HISS run on O vacancy near the nitrided SiO2/4H-SiC interface (polar faces), 2.3 Å into the amorphous SiO2 from interface 1, the Si face, (0001), of 4H-SiC against nitrided SiO2, total charge +1, reaction: Si-H-Si → Si-Si + H on a nearby anion (remark: one path at one site in one model; a higher saddle may be missing; not checked against measurements) finished: barrier for the forward reaction = 3.06 eV
r²SCAN run on CaO in Fm-3m, in shear on (111) along [11-2], other stresses relaxed (remark: this method missed its lab check; in r2SCAN an instability sets in before the peak) finished: τ_ideal (true shear stress, first peak) = 22.3 GPa, ideal-strength-to-shear-modulus ratio = 0.267
binary-encounter-Bethe (BEB) theory on G0W0 levels//ωB97X-D3(BJ) run on gaseous RuFCl2, name: dichlorofluororuthenium (remark: not checked against measurements) finished: maximum total EI cross section = 12.9 Å², incident electron energy at maximum ionization cross section = 80 eV
HSE06-D3(BJ)//r²SCAN+rVV10 run on otherwise H-covered 4H-SiC(11-20), reaction GeH4(g) → GeH3* + H* (dissociative adsorption; GeH3 goes to the C atom and H to the Si atom) at two bonded surface atoms (bare Si and bare C), 1.07 nm² cell (remark: its k-points omit Γ, so the gap may be too wide) finished: calculated thin-slab E_g including surface states prior to reaction = 2.69 eV, slab HOMO energy vs. vacuum before reaction = -5.43 eV, lowest unoccupied orbital energy of the unreacted slab on the vacuum scale = -2.74 eV, calculated band gap E_g of the thin slab with surface states at the transition-state geometry = 2.67 eV, calculated band gap of the thin slab with adsorbed products (surface states included) = 4.54 eV
HSE run on wurtzite GaN in P63mc, As on N's site next to F on N's site, charge +1, spin 1/2, about C1 symmetry, nucleus: Ga with 3 N at 1.92 to 1.94 Å, 2.9 Å from the atom with the most spin (remark: this charge is never the stable one) finished: ⁶⁹Ga quadrupole coupling constant = 62.4 MHz, EFG asymmetry parameter η = 0.11, net spin within the atom's Voronoi cell = 0.155 electrons, integrated s spin density inside the atomic PAW sphere = 0.019 electrons, p-orbital spin population in the atom's PAW sphere = 0.058 electrons, d-orbital spin population in the atom's PAW sphere = 0.012 electrons
r²SCAN run on zinc-blende indium monophosphide, interstitial Ni atom, ground-state configuration along the migration path (remark: this method missed its lab check) finished: relaxation volume in charge state 0 = 3.8 Å^3
transition-state theory with Eckart tunneling on r²SCAN-D4//ωB97X-D3(BJ) run on gas-phase formation of Si(OH)4 and HF from SiF(OH)3 and H2O by protonolysis (remark: the same calculation in ωB97M-V missed its lab check on rates) finished: log₁₀ of the rate coefficient in cm³ molecule⁻¹ s⁻¹ at 100 °C in the high-pressure limit = -27.0, log₁₀ of the rate coefficient in cm³ molecule⁻¹ s⁻¹ at 200 °C in the high-pressure limit = -24.4, log₁₀ of the rate coefficient in cm³ molecule⁻¹ s⁻¹ at 300 °C in the high-pressure limit = -22.6, log₁₀ of the rate coefficient in cm³ molecule⁻¹ s⁻¹ at 400 °C in the high-pressure limit = -21.4
harmonic transition-state theory on rev-vdW-DF2 run on surface step Al(CH3)BrCl* → AlBrCl* + CH3* on Al-terminated ZrAl3(110) with the D0₂₃ structure (remark: this method missed its lab check on barriers) finished: log10 of the forward rate constant in s⁻¹ at 200 °C = 8.8, log10 of the forward rate constant in s⁻¹ at 300 °C = 9.4, log10 of the forward rate constant in s⁻¹ at 400 °C = 9.8, log10 of the reverse rate coefficient in s⁻¹ per surface site at 300 °C, for unit coverages of the reacting species = 11.6, log10 of the reactive uptake coefficient per gas-surface collision at T = 300 °C = 0.0